Computed values

Q: What does HSE06 hybrid DFT give for an oxygen divacancy (V_O–V_O) in sapphire (Al2O3) (total magnetization (μB): 1 for q = +1, 0 for q = 0)?
A: The transition level above valence band (+1/0) is 4.32 eV and the transition level below conduction band (+1/0) is 3.80 eV.

Q: What does rev-vdW-DF2 give for In atom adsorbed on the surface of a freestanding 1T-SnSe2 monolayer (remark: a shallow level, mostly set by the cell's size; depends on the cell's size; such values missed their lab check)?
A: The transition level above valence band (+1/0) is 0.39 eV, the transition level below conduction band (+1/0) is 0.32 eV and the transition level relative to the vacuum level (+1/0) is -5.78 eV.

Task: estimate the DD-r²SCAN result for a hafnium-site vacancy in ordered Hf0.5Zr0.5O2 (Pc, #7) (total magnetization (μB): 1 for q = -3, 0 for q = -4) (remark: one charge is never the lowest (negative U)).
Answer: transition level above valence band (-3/-4) 2.16 eV and transition level below conduction band (-3/-4) 4.17 eV

Task: estimate the r2SCAN meta-GGA result for a nitrogen–calcium defect pair (N_O–Ca_La) in rhombohedral LaAlO3 (global-minimum configuration found for each charge state) (remark: its two charges lie on unlike sites or axes; one charge would lose its carrier to a band; not checked against measurements).
Answer: transition level above valence band (+4/+3) -0.37 eV

Q: What does r²SCAN with HSE06 band edges give for a platinum-for-lanthanum substitution in C-type La2O3 (24d Wyckoff site with 6 oxygen neighbors, average site–O distance 2.45 Å) (remark: spin-orbit coupling matters here, and is left out; less sure for a partly filled d or f shell; r2SCAN misplaces the host's 4f levels; the host's gap may be too narrow)?
A: The transition level above valence band (+3/+2) is 0.81 eV, the transition level below conduction band (+3/+2) is 4.11 eV, the transition level above valence band (+2/+1) is 1.45 eV, the transition level below conduction band (+2/+1) is 3.48 eV, the transition level above valence band (-1/-3) is 2.92 eV and the transition level below conduction band (-1/-3) is 2.00 eV.

Task: estimate the HISS result for a niobium-for-magnesium substitution in B1 MgO (total magnetization (μB): 1 for q = +2, 2 for q = +1) (remark: this method missed its lab check).
Answer: transition level above valence band (+2/+1) 4.15 eV and transition level below conduction band (+2/+1) 3.66 eV

Task: estimate the DD-RSH-CAM result for vanadium (V, which isn't a vacancy) on Al's site in alpha-AlF3 (R-3c) (remark: less sure for a partly filled d or f shell; the carriers may be the host's own; a charge may not be stable; the host's gap may be too wide; this method missed its lab check).
Answer: transition level above valence band (+2/+1) 2.30 eV and transition level below conduction band (+2/+1) 13.22 eV

Q: What does r2SCAN meta-GGA give for an indium-vacancy complex (V_Ge–In_Ge) in alpha-Ge (global-minimum configuration found for each charge state) (remark: the spin is unsure)?
A: The transition level above valence band (0/-1) is 0.07 eV, the pressure coefficient of the transition level's height above the valence band (0/-1) is 1 meV/GPa and the pressure coefficient of the transition level's depth below the conduction band (0/-1) is 46 meV/GPa.

Task: estimate the HSE06 + a hydrogenic model with r²SCAN's band mass result for a gold-for-lead substitution in rock-salt PbSe (remark: spin-orbit coupling matters here, and is left out; less sure for a partly filled d or f shell; this method missed its lab check).
Answer: transition level above valence band (0/-1) 0.00 eV and transition level below conduction band (0/-1) 0.72 eV

Task: estimate the DD-RSH-CAM result for nitrogen at an interstitial site in inverse spinel Zn2SnO4 (P4122, #91) (remark: a lower state may be missing; a charge may not be stable; the host's gap may be too wide; this method missed its lab check).
Answer: transition level above valence band (0/-1) 4.67 eV and transition level below conduction band (0/-1) 0.11 eV

Q: What does r2SCAN meta-GGA give for a vacancy–gallium defect pair (V_O–Ga_Zn) in wurtzite ZnO (P63mc, #186) (net magnetization 0 μB (q = +3), 1 μB (q = +2), metastable geometry for q = +2) (remark: one charge is never the lowest (negative U); the pair isn't bound at some charges; this method missed its lab check)?
A: The transition level above valence band (+3/+2) is 0.85 eV and the transition level below conduction band (+3/+2) is 0.41 eV.

Task: estimate the DD-RSH-CAM result for a carbon-for-selenium substitution in α-GeSe (remark: may be too deep; a less sure level).
Answer: transition level above valence band (0/-1) 0.18 eV

Q: What does r2SCAN meta-GGA give for a hydrogen–aluminum defect pair (H_i–Al_Si) in α-quartz SiO2 (P3221, #154) (total magnetization (μB): 1 for q = -1, 0 for q = -2) (remark: one charge is never the lowest (negative U); the pair isn't bound at some charges; this method missed its lab check)?
A: The transition level above valence band (-1/-2) is 4.98 eV and the transition level below conduction band (-1/-2) is 1.62 eV.

Task: estimate the r2SCAN meta-GGA result for a technetium-for-titanium substitution in tetragonal SrTiO3 (I4/mcm, #140) (total magnetization (μB): 2 for q = +1, 3 for q = 0) (remark: depends on the cell's size; may include a distortion of the host itself; this method missed its lab check).
Answer: transition level above valence band (+1/0) 1.16 eV and transition level below conduction band (+1/0) 1.14 eV

Q: What does r²SCAN with HSE06 band edges give for iron at an interstitial site in ordered Mg0.25Zn0.75Se (P-43m, #215) (alloy with ordered site occupancies) (remark: a lower state may be missing; less sure for a partly filled d or f shell; a charge may not be stable; an unsure finite-size correction; the host's gap may be too narrow)?
A: The transition level above valence band (+3/+2) is 0.08 eV and the transition level below conduction band (+3/+2) is 2.56 eV.

Q: What does DD-RSH-CAM give for Gd on Mo's site in 2H-MoSe2 (P63/mmc) (remark: the carriers may be the host's own; this method missed its lab check; 4f levels left out)?
A: The transition level above valence band (0/-1) is 0.30 eV, the transition level below conduction band (0/-1) is 1.09 eV, the transition level above valence band (-1/-2) is 0.73 eV and the transition level below conduction band (-1/-2) is 0.65 eV.

Q: What does r2SCAN meta-GGA give for a sulfur–oxygen defect pair (S_C–O_C) in 4H-SiC (global-minimum configuration found for each charge state) (remark: its two charges lie on unlike sites or axes; not checked against measurements)?
A: The transition level above valence band (+2/+1) is 2.13 eV, the pressure coefficient of the transition level's height above the valence band (+2/+1) is 5 meV/GPa and the pressure coefficient of the transition level's depth below the conduction band (+2/+1) is -3 meV/GPa.

Task: estimate the HISS result for a rhenium-for-indium substitution in zinc-blende InP (total magnetization (μB): 2 for q = +2, 1 for q = +1) (remark: this method missed its lab check).
Answer: transition level above valence band (+2/+1) 0.28 eV and transition level below conduction band (+2/+1) 1.45 eV

Q: What does DD-r²SCAN give for a molybdenum-for-titanium substitution in rutile TiO2 (total magnetization (μB): 1 for q = +1, 2 for q = 0) (remark: depends on the cell's size)?
A: The transition level above valence band (+1/0) is 2.52 eV and the transition level below conduction band (+1/0) is 0.96 eV.

Q: What does DD-RSH-CAM give for a fluorine-for-antimony substitution in ordered Ga0.5Al0.5Sb (P-4m2, #115) (alloy with ordered site occupancies) (remark: spin-orbit coupling matters here, and is left out; a charge may not be stable)?
A: The transition level above valence band (+2/0) is 0.24 eV and the transition level below conduction band (+2/0) is 0.92 eV.

Q: What does HSE06 hybrid DFT give for a platinum-for-lead substitution in galena (PbS) (Fm-3m, #225) (remark: spin-orbit coupling matters here, and is left out; less sure for a partly filled d or f shell; this method missed its lab check)?
A: The transition level above valence band (0/-2) is 0.39 eV and the transition level below conduction band (0/-2) is 0.41 eV.

Task: estimate the r²SCAN with HSE06 band edges result for Pt on Ti's site in tetragonal BaTiO3 (P4mm) (remark: the perfect host is probably unstable at 0 K; not converged with the cell's size; spin-orbit coupling matters here, and is left out; less sure for a partly filled d or f shell; a charge may not be stable; the host's gap is unsure).
Answer: transition level above valence band (+3/+2) 0.60 eV and transition level below conduction band (+3/+2) 2.70 eV

Q: What does DD-r²SCAN give for Sc on Al's site next to Si on Al's site in wurtzite AlN (P63mc) (in its lowest form at each charge) (remark: not checked against measurements)?
A: The transition level above valence band (0/-1) is 5.96 eV, the pressure coefficient of the transition level's height above the valence band (0/-1) is 19 meV/GPa and the pressure coefficient of the transition level's depth below the conduction band (0/-1) is 25 meV/GPa.

Q: What does HSE06 hybrid DFT give for a cobalt-for-silicon substitution in sinoite (Si2N2O) (total magnetization (μB): 4 for q = -1, 3 for q = -2)?
A: The transition level above valence band (-1/-2) is 3.52 eV and the transition level below conduction band (-1/-2) is 3.08 eV.